Simulation summary

* V2RuFe [P4/mmm], -0.8% biaxial strain in the (100) plane: DFT-PBEsol net magnetic moment μ 0.3 μ_B/atom
* WVGe2 [Pmm2]: DFT-PBE D_calc 10.33 g/cm^3, mean distance to the closest neighbouring atom 2.593 angstrom, unit-cell edge length a 3.046 angstrom, b-axis lattice constant 3.877 angstrom, c-axis lattice parameter 5.174 angstrom, mean bond length between the Ge site and its 6 nearest neighbours 2.606 angstrom
* Hf2PtGa [Pmmm]: DFT-PBEsol electronic density of states near the Fermi level (within about 0.4 eV) 0.831 states/eV per atom
* WTaSe2Te2, sheet: DFT-PBE electronic density of states near the Fermi level (within about 0.2 eV) 0.386 states/eV per atom
* ScBi2MnO6 [R3]: DFT-PBE mean atomic volume 13 Å³ per atom
* ordered AlP0.5As0.5 [R3m], +0.5% biaxial strain in the (0001) plane: PBE0@PBE computed band-gap energy 2.7 eV
* TiWO5 [Pm]: PET-OMat-S (machine-learned potential) (remark: without LO-TO splitting) maximum zone-center phonon frequency (no LO-TO splitting) 806 1/cm
* ZrHfSiGe [Pmmm]: DFT-PBEsol electronic density of states near the Fermi level (within about 0.2 eV) 0.430 states/eV per atom, ⟨vF⟩ 4.212 10⁵ m/s